First-principles data

Zr2RhP [Amm2] was studied in PBEsol+DMFT, where its largest lasting magnetic moment of any d shell in the paramagnetic regime equals 0.056 Bohr magnetons, its maximum short-time (τ = 0) d-shell moment equals 1.215 Bohr magnetons and its quasiparticle mass enhancement equals 1.025.